- HfCl4 adsorbed on bare monoclinic HfO2(001), coverage 0.95 per nm², intact: r²SCAN+rVV10 (remark: partly dissociated, with a bond stretched by over 18%; the surface is metastable, as it has a lower form; a bond of the surface opens) shortest Cl(adsorbate)-Hf(surface) bond length 2.57 Å, shortest Hf(adsorbate)-O(surface) bond length 1.98 Å, largest change in d(Hf–Cl) from the free to the adsorbed molecule 0.439 Å